{"formula": "V3Ru3Ir2", "sg": "Cmmm", "xc": "r²SCAN", "calculated bandgap [eV]": 0.00}
{"formula": "Li2Co2GeO5", "sg": "Cc", "xc": "r2SCAN+U", "largest atomic magnetic moment [Bohr magnetons]": 2.43, "spontaneous magnetization [T]": 0.00, "min(E_non-FM) − E_FM [meV per magnetic atom]": -26}
{"formula": "Tl6ThI10", "sg": "P-1", "xc": "the learned potential PET-MAD, at its own relaxed structure and not DFT's", "V_0 (MLIP-relaxed structure) [Å³/atom]": 50.11, "formation energy ΔE_f with structures relaxed and evaluated by a machine-learned interatomic potential [eV/atom]": -0.965, "machine-learned force field energy above the hull of competing phases at MLFF-optimised geometries [meV/atom]": 20}
{"formula": "MoCrBH", "sg": "P4/mbm", "case": "non-spin-polarized", "xc": "r²SCAN", "rigidity modulus [GPa]": 151, "Young's modulus [GPa]": 387}
{"formula": "magnesium antimonide (Mg3Sb2)", "sg": "P4_2/nmc", "xc": "diffusion Monte Carlo on cohesion (with LDA's fixed nodes)", "E_coh (DMC) [eV/atom]": 2.46}
{"formula": "Sc2Br3", "sg": "C2/m", "xc": "r2SCAN+rVV10", "total magnetic moment per atom [μB per atom]": 0.00}
{"formula": "MnHfO3", "sg": "R-3c", "xc": "r2SCAN+U", "mean atomic volume [Å³/atom]": 12.2}
{"formula": "Cs2Zn3Te4", "sg": "Ibam", "xc": "GGA-PBE", "mass density [g/cc]": 4.94, "energy relative to competing phases [meV/atom]": -8, "E_coh [eV/atom]": 2.32}
{"formula": "Mo3S4", "sg": "P-1", "xc": "r²SCAN", "formation energy per atom [eV/atom]": -0.76}
{"formula": "Ti6Os7P5", "sg": "P-6", "xc": "r²SCAN", "formation energy per atom [eV/atom]": -0.75}
{"formula": "aragonite-type lead carbonate", "xc": "r²SCAN", "formation energy per atom [eV/atom]": -1.49, "measured": "formation enthalpy = -167.2 kcal/mol (cerussite)"}
{"formula": "YZnSi", "sg": "I-4m2", "xc": "r²SCAN", "bulk modulus K [GPa]": 93}
{"formula": "BaAg4Te3", "sg": "P4/mmm", "xc": "HSEsol", "mean atomic volume [Å³/atom]": 26.7}
{"formula": "LiScS2", "sg": "P2/m", "xc": "r²SCAN", "mass density [g/cc]": 2.70, "energy relative to competing phases [meV/atom]": 15, "E_coh [eV/atom]": 4.89}
{"formula": "CrOCl", "sg": "Pmmn", "xc": "r2SCAN+rVV10", "mass density [g/cc]": 3.64, "energy relative to competing phases [meV/atom]": 29, "E_coh [eV/atom]": 4.70, "measured": "density = 3.5 g/cm³"}
{"formula": "KAs", "sg": "P212121", "xc": "GGA-PBE", "calculated bandgap [eV]": 0.68}
{"formula": "HSF", "sg": "P21", "xc": "r²SCAN", "mean atomic volume [Å³/atom]": 12.7}
{"formula": "LaCrO4", "sg": "P6222", "xc": "r2SCAN+U", "mass density [g/cc]": 4.03, "energy relative to competing phases [meV/atom]": 56}
{"formula": "Li2CaMgF6", "sg": "P21", "xc": "HSE", "calculated bandgap [eV]": 9.81}
{"formula": "TlAl2TeBr5", "sg": "P1", "xc": "HSEsol", "formation energy per atom [eV/atom]": -1.06}
{"formula": "LiVIr2", "sg": "Fm-3m", "xc": "r²SCAN", "mass density [g/cc]": 14.44, "energy relative to competing phases [meV/atom]": -85, "E_coh [eV/atom]": 5.68, "N(E_F) [per eV per atom]": 0.10}
{"formula": "RbNbMo2Te3", "sg": "P2_1/m", "xc": "HSE", "calculated direct band gap [eV]": 0.43}
{"formula": "Tl2O", "sg": "R-3m", "xc": "HSE", "calculated bandgap [eV]": 1.13}
{"formula": "CaAu2Ge2", "sg": "I4/mmm", "xc": "r²SCAN", "mass density [g/cc]": 9.41, "energy relative to competing phases [meV/atom]": 39, "E_coh [eV/atom]": 3.79, "N(E_F) [per eV per atom]": 0.28, "measured": "density = 9.58 g/cm³ (ThCr2Si2 type, X-ray density, X-ray diffraction)"}
{"formula": "CaB2O4", "sg": "Pbcn", "case": "compare: structure", "xc": "BEEF-vdW against the same structure", "energy above the lower-energy structure in the trial report (BEEF-vdW) [meV/atom]": -11}
{"formula": "Fe2(BO3)(CO3)", "sg": "R32", "xc": "r²SCAN", "mass density [g/cc]": 4.10, "energy relative to competing phases [meV/atom]": 7, "E_coh [eV/atom]": 5.80}
{"formula": "Sr2Pb", "sg": "Fm-3m", "xc": "r2SCAN+rVV10", "formation energy per atom [eV/atom]": -0.68}
{"formula": "V2Ga", "sg": "I4/mcm", "xc": "GGA-PBE", "mass density [g/cc]": 6.66, "energy relative to competing phases [meV/atom]": 134, "E_coh [eV/atom]": 4.52, "N(E_F) [per eV per atom]": 0.89}
{"formula": "YFe3Pt2", "sg": "P6/mmm", "xc": "GGA-PBE", "total magnetic moment per atom [μB per atom]": 0.00}
{"formula": "ferric oxyhydroxide (FeO(OH))", "sg": "Pm", "xc": "r2SCAN+U", "remark": "the magnetic order is undecided", "largest atomic magnetic moment [Bohr magnetons]": 3.92, "spontaneous magnetization [T]": 0.00, "min(E_non-FM) − E_FM [meV per magnetic atom]": -158, "measured": "FeO(OH) (α (goethite), Pnma): ordered moment = 4 μB (for Fe); FeO(OH) (goethite, Pnma): saturation magnetisation = 0.0025 T (weak moment from uncompensated spins at vacancies)"}
{"formula": "LiFeO2", "sg": "Pna21", "xc": "HSE", "total magnetic moment per atom [μB per atom]": 0.00}
{"formula": "BaBr2F8", "sg": "I422", "xc": "GGA-PBEsol", "formation energy per atom [eV/atom]": -1.80}